We ran transition-state theory on r²SCAN+rVV10 (no better than guessing on published processes) on the initial uptake of Mo(C6H6)2 after the inhibitor acetylacetone (enol) (100 Pa; a layer with a one-molecule gap in each cell wherever it stays) on TiN(100) (bare) versus OH-terminated a-SiO2 at 4.1 per nm² (precursor pressure of 10 Pa) (remark: this method missed its lab check on sticking probabilities; first steps on ideal surfaces, not a film's selectivity; one patch of a glass that a learned potential made; the limits are for a further step that takes 1 s or no time; the slab has a lower form; this approach missed its lab check on selectivity; uptake on SiO2 may be too low; uptake on TiN(100) is rough) and found that its lower limit of lg(r_TiN(100)/r_SiO2) at 150 °C is -14.0, its lower limit of lg(r_TiN(100)/r_SiO2) at 250 °C is -11.2, its lower limit of lg(r_TiN(100)/r_SiO2) at 350 °C is -9.3, its upper limit of log10 of the uptake rate on TiN(100) over that on SiO2 at 150 °C is -11.0, its upper limit of log10 of the uptake rate on TiN(100) over that on SiO2 at 250 °C is -6.2 and its upper limit of log10 of the uptake rate on TiN(100) over that on SiO2 at 350 °C is -2.9.